Simulation summary

ferroelectric orthorhombic HfO<sub>2</sub>, (C<sub>O</sub> + Zr<sub>Hf</sub>) complex, charge +1, spin 1/2, on the O site with 4 Hf at a mean 2.18 Å, about C1 symmetry, nucleus: Hf with 6 O at 2.05 to 2.24 Å and 1 C at 2.36 Å, 2.36 Å from the atom with the most spin by DD-PBE0 on HSE06 geometries (remark: the electron may be partly the host's own; the isotropic part lacks core polarization) => ¹⁷⁷Hf Fermi contact hyperfine interaction 78.6 MHz, ¹⁷⁷Hf anisotropic hyperfine parameter b (A∥ = a + 2b) 8.02 MHz